In1 N5 Sc2 Y2 (R3m, no. 160), -4.5% biaxial strain in the (11-20) plane, other dimensions held
functional: AM05
remark: doubtful
electron effective mass m*: 0.29 m_e

C1 N2 Nb2 Ta1 (Imm2, no. 44), -1.5% biaxial strain in the (001) plane
functional: MACE-MPA-0 (machine-learned potential)
volume per atom: 11.1 Å³ per atom